When the reaction MoCl5 → MoCl4* + Cl* at a full inhibitor layer of aniline (bound by aniline → C6H6N* + ½ H2; 4.5 per nm²), less one molecule per cell, on clean TiN(100) surface (A = 1.78 nm², P = 10 Pa) is calculated with transition-state theory on optB88-vdW//r2SCAN+rVV10 (remark: not checked against measurements; from a constrained structure, not a true saddle; the top may be a constrained point on the way into the layer; with estimated vibrations), the log10 of the rate constant of the reverse reaction in s⁻¹ at 400 °C is -8.6 and the log10 γ (γ = reaction probability per collision) at 400 °C is 0.0. When polar orthorhombic (Pca21) ZrO2 with Ga on 6.25% of the cation sites and compensating vacancies on 1.56% of the O sites ((001) film at +3% biaxial strain, one quasi-random Zr30Ga2O63 cell, single domain, axis 1 the long one and 3 along the polarization as counted from fluorite) is calculated with LDA (remark: not checked against measurements), the piezoelectric coefficient e$_{33}$ is -2.19 C/m2, the piezoelectric coefficient e$_{31}$ is -2.28 C/m2, the piezoelectric coefficient e$_{32}$ is -1.91 C/m2, the piezoelectric coefficient e$_{15}$ is -0.48 C/m2 and the piezoelectric coefficient e$_{24}$ is 0.79 C/m2. When an N atom (in C6H18N3Zr; bonded to 2 C and Zr; accepting an H bond from N; one of 3 alike) of the adsorbed product of the step N-H* + Zr(NMe2)4 → N-Zr(NMe2)3* + HNMe2 on β-Si3N4(0001) with 6.0 NH2 and 6.0 NH per nm² (coverage 0.67 per nm²) is calculated with HSE06 ΔSCF on r2SCAN+rVV10 geometries (remark: not checked against measurements; the product may have lower forms), the ΔE$_{b}$(N 1s) vs. gas-phase Zr[N(CH3)2]4 (N bonded to 2 C and Zr) is -1.64 eV. We ran LAK on r2SCAN geometries on a Zn atom (bonded to 4 O; 3.36 Å from the defect) at an O vacancy holding one H (charge -1; as H on metal; the missing O was bonded to 1 Ga and 2 Zn; nearest metals Ga at 1.6 Å, Zn at 2.4 Å, Zn at 2.8 Å, Zn at 3.3 Å and Ga at 3.3 Å) in low-density a-InGaZnO$_{4}$ model with ρ = 5.53 g·cm⁻³ (remark: such values missed their lab check; a learned potential made the glass; metals trap two of the electrons, and in HSE06 such forms are almost never as stable as charge +1) and found that its ⁶⁷Zn quadrupolar coupling constant C_Q is -27.7 MHz. We ran optB88-vdW//rev-vdW-DF2 on CH$_{3}$CHNH adsorbed on the Rh(111) surface (remark: the same calculation in rev-vdW-DF2 missed its lab check on binding energies) and found that its free energy of adsorption with harmonic vibrational contributions at 200 °C and 10 Pa is -0.22 eV, its free energy of adsorption with harmonic vibrational contributions at 300 °C and 10 Pa is 0.06 eV and its free energy of adsorption with harmonic vibrational contributions at 400 °C and 10 Pa is 0.33 eV. We ran transition-state theory on PBEsol with r2SCAN+rVV10's prefactor on a single Co adatom on Ta(110) under 1.5% of biaxial compression (remark: not checked against measurements; functionals disagree on its spin) and found that its k$_{hop}$ per path along the easiest direction (T = 25 °C) is 2500 s⁻¹, its k$_{hop}$ per path along the easiest direction (T = 100 °C) is 160000 s⁻¹, its k$_{hop}$ per path along the easiest direction (T = 250 °C) is 1.8e+07 s⁻¹ and its k$_{hop}$ per path along the easiest direction (T = 400 °C) is 2.5e+08 s⁻¹. We ran r2SCAN+rVV10 on the reaction HfCl4 → HfCl3* + Cl* on non-crystalline HfO$_{2}$ with 6.7 surface OH groups per square nanometer (cell footprint 1.19 nm²) (remark: this method missed its lab check on barriers; one patch of a glass that a learned potential made) and found that its activation barrier relative to the adsorbed state is 0.57 eV and its apparent activation energy relative to the separated reactants is -2.27 eV. We ran ωB97M-V/SMD//B3LYP-D4 on the transformation of SiF(SiH$_{3}$)$_{3}$ plus H$_{2}$O$_{2}$ into HF plus Si(OOH)(SiH$_{3}$)$_{3}$ under aqueous conditions (1 M undissociated species in pure water, implicit solvent only) (remark: checked against only a few measurements; the continuum hydrates HF too weakly) and found that its free energy of reaction ΔG$_{r}$ (T = 25 °C) is 45.1 kJ/mol and its ΔE$_{rxn}$ (electronic) is 41.7 kJ/mol. When the I1 stacking fault on (0001) in AlN (space group P63mc) (with 10×10²⁰ free holes per cm³) is calculated with HSE06 on r2SCAN geometries (remark: not checked against measurements; the cell has little or no gap), the fault energy per unit area is 119 mJ/m². We ran PBEsol on diffusion of Mo-site In via Mo vacancies in Mo (path: the lowest for long-range travel) (remark: this method missed its lab check) and found that its pressure derivative of the migration barrier, dE_m/dP is 0.1 Å³, its minimum ∂E$_{m}$/∂ε$_{biax}$ over orientations, (110) plane, tensile strain positive is -58 meV/%, its dE_m/dε for in-plane biaxial strain, (110) plane (ε > 0 in tension, max. over orientations) is 69 meV/%, its minimum strain derivative of the migration barrier over orientations, uniaxial stress along [100] (tensile strain positive) is -6 meV/% and its highest change in migration barrier per unit tensile strain over all orientations, uniaxial stress along [100] is 9 meV/%. When the reaction HF(g) → HF(surface, split or whole) on hydroxylated wurtzite ZnO(0001) with 5.6 bridging OH per nm², after adsorbing 0.9 HF per nm² (simulation cell with a 1.08 nm² cross-section parallel to the surface) is calculated with r2SCAN+rVV10 (remark: not checked against measurements; a rebuilt layer, which a real surface needn't reach; the polar slab has an unscreened field), the average ΔE of reaction over the coverage range from zero to the present coverage is -1.78 eV. When the appearance of H⁺ from gaseous SeH(SH) under electron impact (co-products: Se(SH) + 2 e⁻) is calculated with PBE0-D3(BJ)//ωB97X-D3(BJ) (remark: not checked against measurements), the thermochemical threshold E$_{th}$(0 K) is 16.38 eV. We ran LDA on rutile TiO$_{2}$ ((101) epitaxial film at a biaxial misfit strain of +0.5%, P21/c phase) (remark: not checked against measurements) and found that its computed bandgap energy is 1.84 eV. When gaseous IrI3 (p = 10 Pa, p(N$_{2}$) = 100 Pa) is calculated with unimolecular rate theory on ωB97M-V//PBE0-D3(BJ) (remark: this method missed its lab check on main-group rates; a ground state's spin is unsure; spin-orbit coupling is treated only roughly), the decadic logarithm of the maximum total rate coefficient for single-step unimolecular decomposition in s⁻¹ at 100 °C is -6.0, the decadic logarithm of the maximum total rate coefficient for single-step unimolecular decomposition in s⁻¹ at 200 °C is -2.5, the decadic logarithm of the maximum total rate coefficient for single-step unimolecular decomposition in s⁻¹ at 300 °C is -0.3, the decadic logarithm of the maximum total rate coefficient for single-step unimolecular decomposition in s⁻¹ at 400 °C is 1.2 and the temperature at which the maximum estimate of the total one-step unimolecular dissociation rate reaches 0.01 s⁻¹ is 220 °C. We ran r2SCAN-D4//ωB97X-D3(BJ) on the gas-phase dissociative ionization e⁻ + Sn(iPr)(NMe2)2 → Sn(NMe2)2 + iPr⁺ + 2 e⁻ (remark: not checked against measurements) and found that its thermochemical threshold E$_{th}$(0 K) is 8.00 eV. We ran TASK on r2SCAN+rVV10 geometries on vanadium-doped 2H-WS$_{2}$ (P63/mmc) at a doping concentration of 2.3×10²¹ cm⁻³ (12.5% of W sites) (periodically doped bulk layered solid, neutral dopants, cell held at the pristine r2SCAN+rVV10 size and shape, no spin-orbit interaction) (remark: not checked against measurements) and found that its energy of the conduction valley at 0.25 of the way from K to H relative to the band edge (undoped host) is 0.022 eV and its change on doping in the energy of the conduction valley at 0.25 of the way from K to H relative to the band edge is -0.092 eV. We ran r²SCAN on N occupying the oxygen site in amorphous 1:4:1 In-Ga-Zn oxide (in place of an O atom that had three Ga nearest neighbors at 1.83, 1.87 and 1.97 Å) (remark: a learned potential made the glass; not checked against measurements, and a related check on crystals missed; a single hole may be bound too weakly; one site in one model) and found that its effective correlation energy U_eff is 0.30 eV. We ran r2SCAN-D4//ωB97X-D3(BJ) on the gas-phase ion-pair formation e⁻ + Ru(CO)3(NMe3) → Ru(CO)3⁻ + NMe3⁺ + e⁻ (remark: not checked against measurements) and found that its thermochemical threshold E$_{th}$(0 K) is 7.12 eV. We ran r2SCAN+rVV10 on SiH$_{4}$ on clean monoclinic ZrO$_{2}$(001) (intact molecule, surface coverage 0.93 nm^-2) (remark: the surface is metastable, as it has a lower form; at best metastable, as a reacted form is lower in r2SCAN+rVV10; a bond of the surface opens) and found that its surface deformation energy is 1.31 eV, its energy cost of distorting the adsorbate from its free geometry to its adsorbed geometry is 2.17 eV, its adsorbate-surface interaction energy E$_{int}$ at the adsorbed geometry is -5.03 eV, its change in nonlocal dispersion energy on adsorption is -0.28 eV, its zero-point energy change upon adsorption (ΔZPE) is 0.11 eV and its highest harmonic wavenumber of the adsorbate is 2270 1/cm. We ran r²SCAN on the 30° Shockley partial dislocation on the basal plane in indium nitride (InN) (space group P6$_{3}$mc, hexagonal) (Burgers vector 1/3⟨1-100⟩, line along ⟨11-20⟩, glide plane (0001), core structure: glide set, unreconstructed, dipole array with cores 17 Å apart) (remark: not checked against measurements; the cell has little or no gap, so it may not be converged) and found that its shortest In-N bond length at the N core is 2.08 angstrom and its max. In-N bond length, N core is 2.22 angstrom. We ran binary-encounter-Bethe (BEB) theory on Hartree-Fock orbitals with an ωB97M-V threshold on gaseous Rh(N2) (name: (dinitrogen)rhodium) (remark: not checked against measurements; Hartree-Fock's electronic state may differ from DFT's) and found that its total electron impact ionisation cross-section at 8 eV is 0.143 Å², its total electron impact ionisation cross-section at 10 eV is 0.591 Å², its total electron impact ionisation cross-section at 12 eV is 1.09 Å², its total electron impact ionisation cross-section at 15 eV is 2.13 Å², its total electron impact ionisation cross-section at 20 eV is 3.60 Å² and its total electron impact ionisation cross-section at 30 eV is 5.82 Å². We ran ωB97M-V/SMD//B3LYP-D4 on the first intermediate species in the mechanism by which HF$_{2}$⁻ splits the Ge–Si linkage of Ge(OH)$_{2}$F–SiH$_{3}$ (a molecular cluster model of SiGe) in water (3 further explicit waters, etchant at 1 mol/L, associative path; at this point: adduct) and found that its Ge-Si WBO (bond to leaving group) is 0.91, its IAO charge on the central Ge atom is 1.38 e and its partial charge on the leaving silicon from intrinsic atomic orbital analysis is 0.41 e. We ran transition-state theory with Eckart tunneling on ωB97M-V//ωB97X-D3(BJ) on the gas-phase ligand-exchange reaction ZrCl$_{4}$ + Zn(C$_{2}$H$_{5}$)$_{2}$ → Zr(C$_{2}$H$_{5}$)Cl$_{3}$ + Zn(C$_{2}$H$_{5}$)Cl (remark: not checked against measurements; overstated, as the saddle lies below the reactants) and found that its log10(k$_{∞}$/k$_{coll}$) at 100 °C is -3.6, its log10(k$_{∞}$/k$_{coll}$) at 200 °C is -4.1, its log10(k$_{∞}$/k$_{coll}$) at 300 °C is -4.4 and its log10(k$_{∞}$/k$_{coll}$) at 400 °C is -4.6. When a C atom (bonded to 3 H and C; C-C 1.53 Å) of intact adsorbed Ru(EtCp)2 on adsorbate-free Ir (111) facet (adsorbed at a surface density of 0.98 × 10¹⁴ per cm²) is calculated with r2SCAN+rVV10 (remark: partly dissociated, with a bond stretched by over 18%; at best metastable, as a reacted form is lower), the interatomic distance between bonded C and H atoms is 1.09 angstrom and the z coordinate relative to the highest non-hydrogen atom of the slab without adsorbate is 5.1 angstrom. We ran LAK + a wind-force scattering model on the hop of a host Cu atom into an adjacent Cu vacancy in Cu$_{2}$Al$_{3}$ intermetallic (space group P$\bar{3}$m1, trigonal) (jump vector (0.33, 0.67, -0.68) in fractional coordinates, jump length 4.14 Å) (remark: the same calculation in r2SCAN missed its lab check; the jump passes through an intermediate minimum) and found that its electron-wind coefficient K = Z*$_{wind}$ ρ for current along the jump (negative for a push along the electron flow) is -82 μΩ cm. When the gas-phase oxidative addition of NH$_{3}$ to MoI$_{4}$ to form MoH(NH$_{2}$)I$_{4}$ is calculated with PW6B95-D3(BJ)//ωB97X-D3(BJ) (remark: the same calculation in ωB97M-V missed its lab check on transition metals' reaction enthalpies), the ΔH of reaction at 298 K is 91.4 kJ/mol. We ran harmonic transition-state theory on rev-vdW-DF2 on the elementary step CH$_{2}$C* → CH$_{2}$* + C* on CoAl(110) with mixed Al/Co termination (remark: this method missed its lab check on barriers) and found that its log10(k$_{f}$/s⁻¹) at 200 °C is -7.7, its log10(k$_{f}$/s⁻¹) at 300 °C is -4.1 and its log10(k$_{f}$/s⁻¹) at 400 °C is -1.6. When a complex of a C dopant on an O site and an O-site vacancy (C$_{\mathrm{O}}$–V$_{\mathrm{O}}$) in α-Al$_{2}$O$_{3}$ (space group R$\bar{3}$c, rhombohedral) (charge 0, atom: C with 4 Al at 1.87 to 1.99 Å, part of the defect) is calculated with r2SCAN ΔSCF (remark: such values missed their lab check; less sure, as charge may have moved towards the hole), the C 1s XPS chemical shift vs. C on the Al site (q = +1) is -12.07 eV and the final-state component of the C 1s CLS (vs. C_Al with q = +1) is -1.08 eV. We ran CCSD(T)//PBE0-D3(BJ) on the gas-phase reaction Ir(EtCp)(chd) + NH3 → Ir(NH2)(chd) + EtCpH (chd: 1,3-cyclohexadiene) (remark: not checked against measurements; the saddle lies below the separated products; the barrier from the reactants' complex may be much higher) and found that its enthalpy of activation at 298 K (one step, relative to separated reactants) is 168.3 kJ/mol. When interstitial O near the interface of amorphous Al2O3 on amorphous InGa3Zn2O8 (0.9 Å into the amorphous InGa3Zn2O8 from interface 2, bonded to 1 Al + 1 In + 1 O at charge +2, bonded to 1 Ga + 1 In + 1 Zn at charge -2, Fermi level at the VBM of amorphous InGa3Zn2O8, against O2 molecules) is calculated with HSE06 (remark: one site in one model; not checked against measurements), the E^f (q = +1) is 0.46 eV and the E^f (q = 0) is 1.08 eV. When the reaction O-H* + SiMe2(NMe2)2 → O-SiMe2(NMe2)* + HNMe2 (SiMe2(NMe2)2 = bis(dimethylamino)dimethylsilane) on amorphous SiO2 with 4.1 OH per nm² (1.45 nm² cell) is calculated with r2SCAN+rVV10 (remark: one patch of a glass that a learned potential made; the slab has a lower form), the interatomic distance across the newly formed Si–O bond in the relaxed product is 1.66 angstrom. When perovskite-structured LaScO$_{3}$ (biaxially strained (001) film, ε = 0%, Pnma structure, pseudocubic axes a$_{pc}$ ≤ b$_{pc}$) is calculated with LDA (remark: the same calculation in r2SCAN+rVV10 missed its lab check; r2SCAN+rVV10 missed a lab check of how strain shifts anatase's soft mode), the soft-mode wavenumber along a is 161 1/cm, the polar soft-mode frequency ω$_{SM}$ along b is 141 1/cm, the soft phonon frequency for polarization along c is 161 1/cm, the Δε$_{soft}$/ε$_{ion}$ along a is 0.29, the relative contribution of the soft mode to the lattice dielectric constant along b is 0.60 and the soft-mode fraction of the ionic dielectric tensor component ε$_{ion}$,cc is 0.30.